- gallium(II) oxide (space group Immm), at a pressure of 4 GPa: r2SCAN V/N 13.0 A^3/atom
- HfPd2Sn (space group Fm-3m), on the lattice of LiPd2Sn: HISS+SOC (remark: without LO-TO splitting) highest Γ-point phonon frequency 194 cm^-1
- SbAs3N4O4 (space group P1): r2SCAN (remark: doubtful) harmonic mean of the directional hole effective masses 2.270 m_0
- scandium gallium carbide Sc2GaC (space group R3m): r2SCAN V/N 17.1 A^3/atom
- Ga3Al3P4Bi2 (space group Pmm2): DD-RSH-CAM computed Eg^dir 0.793 eV
- Be4SO3 (space group Amm2), +2% biaxial strain in the (001) plane, other dimensions held: HSE06 computed energy gap 4.21 eV
- indium gallium aluminum nitride In2GaAl2N5 (space group I-4m2): HSE06 computed energy gap 2.18 eV
- CaRh2Sn2 intermetallic (space group Fmmm): rev-vdW-DF2 density of states within about 0.4 eV of the Fermi energy 0.459 states/eV per atom
- W2IrCu intermetallic (space group Cmmm): LDA density of states within about 0.2 eV of the Fermi energy 0.626 states/eV per atom
- HgSbOSe (space group C2): LDA harmonic mean of the directional hole effective masses 0.605 m_0
- K2MnCl5Br (space group I4mm): r2SCAN+rVV10 largest on-site spin moment 3.025 μB
- Au2Br3Cl (space group Pm), at 2 GPa: optB86b-vdW density of states within about 0.2 eV of the Fermi energy 0.734 states/eV per atom
- gallium orthoniobate (space group I-4): PBEsol formation energy per atom -2.34 eV per atom
- Nb3S5Se (space group P3m1): rVV10 C33 53.06 GPa, C44 8.97 GPa, VRH Poisson's ratio 0.287
- SrMgIn2Zn2 intermetallic (space group P-3m1), in the SrMgAg2Zn2 lattice: r2SCAN density of states within about 0.2 eV of the Fermi energy 0.327 states/eV per atom, direction-averaged Drude plasma frequency 5.070 eV, unscreened plasma energy in the basal plane 5.204 eV, intraband plasma frequency ωp (E ∥ c) 4.791 eV, ρ × λ (directional average) 17.14 10⁻¹⁶ Ω m², resistivity–mean free path product in the basal plane 16.20 10⁻¹⁶ Ω m²
- zirconium titanium niobium nitride Zr4TiNbN6 (space group P3m1): PBEsol (remark: without LO-TO splitting) highest Γ-point phonon frequency 543 cm^-1
- Sb3InSe2S2Te2 (space group Cm), in the Sb3GaSe2S2Te2 lattice: PET-OMat-S+D3(BJ) (machine-learned potential) (remark: without LO-TO splitting) highest Γ-point phonon frequency 252 cm^-1
- black orthorhombic caesium lead triiodide: MVS computed Eg^dir 3.328 eV
- Sn2PtS3Se3 (space group P3m1), at a pressure of 2 GPa: r2SCAN+D3(BJ) V/N 21.7 A^3/atom
- gallium sesquioxide (space group Pbcn), uniaxial strain ε = -1% along [001]: r2SCAN+rVV10 strain-induced change in total energy 0.929 meV atom⁻¹, σ (uniaxial, tension positive) -3.213 GPa
- TiIn3 intermetallic (space group I4/mmm): optB88-vdW V/N 21.8 A^3/atom
- tungsten molybdenum silicide WMoSi (space group Pmmn): PBEsol incompressibility 257 GPa
- Hf3TiN4 (space group Pmm2): OFR2 (remark: doubtful: it includes the strain energy of another functional's geometry) formation energy per atom -1.92 eV per atom
- zinc manganese telluride ZnMn3Te4 (space group R3m): HSE06 (remark: not the ground state) V/N 32.0 A^3/atom
- BaAlIn2Ge (space group Imm2): HSE06 θD from the mean sound velocity 214.2 K
- lutetium oxide LuO2 (space group Immm): HSE06 computed Eg^dir 5.266 eV
- HfAg intermetallic (space group P21/m): MACE-MPA-0 (machine-learned potential) formation energy per atom 0.03 eV per atom
- barium fluosilicate (space group R-3m), uniaxial strain ε = +2% along [0001]: LDA lowest zone-centre optic mode frequency (negative when imaginary) -69.98 cm^-1
- GeSiC2 (space group P-4m2), +3% biaxial strain in the (001) plane: mBEEF V/N 11.4 A^3/atom
- lithium titanium rhodium silicide LiTiRhSi (space group F-43m): PBEsol formation energy per atom -0.83 eV per atom
- Cs2SrMnI2Br4 (space group I4/mmm): LDA (remark: doubtful) CBM effective mass 2.43 m_0
- YLaInSn intermetallic (space group F-43m), in the CaLaInSn lattice: LAK density of states within about 0.2 eV of the Fermi energy 0.768 states/eV per atom, average band velocity magnitude at EF 4.364 10⁵ m/s